First-principles data

bixbyite In2O3, Cd on the In site, charge +1, spin 1, on the In site with 6 O at a mean 2.19 Å, about C2 symmetry, nucleus: In with 6 O at 2.13 to 2.22 Å, 4.33 Å from the atom with the most spin, mean of 2 alike by hybrid DFT (HSE06) (remark: a lower, rearranged state exists; the isotropic part lacks core polarization) → isotropic ¹¹⁵In hyperfine coupling a -24.4 MHz, axial ¹¹⁵In hyperfine coupling b (A∥ = a + 2b) 0.55 MHz
OAc⁻ + HfCl3 fragmentation channel in DEA to gaseous HfCl3(OAc) by CCSD(T)//ωB97X-D3(BJ) (remark: not checked against measurements) → thermochemical threshold energy at 0 K 2.54 eV
bimolecular gas-phase exchange WO2Cl2 + GeH4 → WH(O)2Cl + GeH3Cl by ωB97M-V//ωB97X-D3(BJ) (remark: not checked against measurements) → activation enthalpy at 298 K (from separated reactants, singlet path) 117.3 kJ/mol
clean C54-TiSi2(001) slab, C atom (in C9H17N2Zr; bonded to H, 2 C and Zr; one of 5 alike) of reacted ZrCp(NMe2)3 (split into C9H17N2Zr (on Si and Ti) and C2H6N (on Ti)), adsorption density 0.64 nm⁻² by r2SCAN ΔSCF on r2SCAN+rVV10 geometries (remark: its lab check passed, but had no case like this; the thin slab distorts; the surface is metastable, as it has a lower form; other products may be lower; a charge-transfer final state, so the main line may lie higher) → core-level C 1s binding energy (from the Fermi level, calibrated to one measured line) 284.89 eV
hexagonal NbB2 (P6/mmm, hexagonal), Ir at an interstitial site by DFT (r2SCAN) (remark: not checked against measurements; the ideal crystal is unstable in this method; it pushes an atom of B off its site) → solution energy (against bulk Ir) 6.30 eV
MgCp2 adsorbed on hydroxylated hexagonal La2O3(0001), with 10.0 OH per nm², not dissociated, surface concentration 0.83E14 cm-2 by HSE06-D3//r2SCAN+rVV10 (remark: not checked against measurements; partly dissociated, with a bond stretched by over 18%; one of several forms of this termination; the surface is metastable, as it has a lower form; a bond of the surface opens) → adsorption energy (negative if bound) -2.02 eV
α-cristobalite SiO2(101) with 4.9 single silanols per nm², band of the antisymmetric C-H stretch of CH3 bonded to N (the lower in wavenumber of 2 such; 2 modes per cell) at the reacting site before the step O-Hf(C5H5)(NMe2)(OH)* + H2O → O-Hf(C5H5)(OH)2* + HNMe2 (earlier: HfCp(NMe2)3 binds at O-H and loses NMe2 as HNMe2, then H2O replaces the grafted group's NMe2 with OH, releasing HNMe2), 1.6 nm² cell by DFT (PBEsol) (remark: not checked against measurements) → infrared intensity (per cell, field normal to the surface) 21 km/mol
GaP(110) slab, otherwise clean, reaction H2(g) + CH3* → H* + CH4(g) (exchange with a surface group; the molecule's H atom bonds to the surface group's C atom, and the rest of the molecule stays on the surface) at a surface Ga atom, adsorbate on an adjacent P: H, cell area: 1.25 nm² by r2SCAN+rVV10 (remark: not checked against measurements; a state may be no true minimum) → activation barrier (from the adsorbed state) 1.28 eV, overall barrier (largest rise from any state to a later one, desorption included) 1.28 eV
a Ge dangling bond (backed by two Si and one Ge) near the interface of SiO2 on relaxed Si0.5Ge0.5(001), 0.5 Å into the Si0.5Ge0.5 from interface 2, total charge +1, reaction: Ge-H + H in a bond of the channel → bare Ge + H2 by HISS (remark: one path at one site in one model; the same calculation in HSE06 missed its lab check) → energy of the transition state relative to the neutral dangling bond alone, H2 in the gas and a hole at the valence edge of Si0.5Ge0.5 1.03 eV, energy of the final state relative to the neutral dangling bond alone, H2 in the gas and a hole at the valence edge of Si0.5Ge0.5 0.19 eV
wurtzite AlN, complex formed by Zr on the Al site and Y on the Al site, spin-1/2 center with charge 0, near-Cs symmetry by hybrid DFT (HSE06) → net spin on all the Al atoms 0.13 electrons, net spin on all the N atoms 0.24 electrons, net spin on all the Y atoms 0.10 electrons, net spin on all the Zr atoms 0.53 electrons
cubic PtAl2 (Fm-3m, cubic), CaF2-type, under pure shear stress on (110) along [1-10] by DFT (r2SCAN) (remark: past the first instability in r2SCAN) → true shear stress (at 14% shear strain) 5.17 GPa, true shear stress (at 17.5% shear strain) 6.30 GPa, true shear stress (at 21% shear strain) 7.62 GPa, true shear stress (at 24.5% shear strain) 9.18 GPa, true shear stress (at 28% shear strain) 11.0 GPa, true shear stress (at 31.5% shear strain) 13.0 GPa
Sb 3-atom cluster on dimerized Si(100)-(2×1) carrying a single H on every dimer atom, lowest-energy structure found, unreacted with the surface by DFT (PBEsol) (remark: the same calculation in r2SCAN+rVV10 missed its lab check; rests on an intact structure that is metastable against reacting with the surface) → binding energy per atom against isolated adatoms (positive if bound) 1.31 eV, energy to detach one atom as an isolated adatom 1.91 eV, binding energy per atom against free atoms (positive if bound) 2.17 eV
α-Al2O3 (R-3c), C on O's site next to Ca on Al's site, charge 0, spin 1/2, about C1 symmetry, nucleus: Ca with 5 O at 2.10 to 2.48 Å and 1 C at 2.31 Å, part of the defect, 2.31 Å from the atom with the most spin by r2SCAN on HSE06 geometries (remark: this charge is never the stable one) → quadrupole coupling eQVzz/h of ⁴³Ca -5.33 MHz, net spin on the atom (in its Voronoi cell) 0.005 electrons
Sc(N(CH3)2)3 adsorbed on Al/Sc-terminated Al3Sc(111) precovered with 10.3 Sc per nm², surface cell area 2.03 nm² by r2SCAN+rVV10//rev-vdW-DF2 (remark: the same calculation in rev-vdW-DF2 missed its lab check on clean surfaces; may include the slab's own magnetism) → adsorption energy (negative if bound) -4.98 eV, change in adsorption energy from the clean surface (positive if weaker) -2.05 eV
cubic RuAl (Pm-3m, cubic), C-N interstitial pair, CsCl type structure, 108-site supercell, 2.38 Å apart, sharing 1 host neighbour, C beside 2 Al and 4 Ru, N beside 2 Al and 2 Ru by PBEsol on rescaled r2SCAN geometries (remark: not checked against measurements) → binding energy (positive if they attract) -0.858 eV
the aqueous cleavage of the Si-F bond of SiH3-F by water (helped by HF), 3 further explicit waters, etchant at 1 mol/L, associative path by PBE0-D3(BJ)/SMD//B3LYP-D4 (remark: this method missed its lab check) → Gibbs energy of the product complex relative to the separated reactants (25 °C) 36.2 kJ/mol